La-Ni compound La3Ni2 in R-3c by r2SCAN -> mean Bader basin volume (La) 28.7 Å³, mean Bader basin volume (Ni) 24.1 Å³
Ag-Au-Zn compound Ag2AuZn4 in Cmmm by r2SCAN -> mean Bader basin volume (Ag) 17.9 Å³, mean Bader basin volume (Au) 22.1 Å³, mean Bader basin volume (Zn) 14.6 Å³
hafnium bismuth antimonide (Hf2BiSb) in P4mm by r2SCAN -> mean Bader basin volume (Hf) 17.8 Å³, mean Bader basin volume (Bi) 33.0 Å³, mean Bader basin volume (Sb) 32.3 Å³
Rb3Ce2PuTe6 in C2/m by r2SCAN+rVV10 -> mean Bader basin volume (Rb) 30.1 Å³, mean Bader basin volume (Ce) 23.1 Å³, mean Bader basin volume (Pu) 23.8 Å³, mean Bader basin volume (Te) 52.0 Å³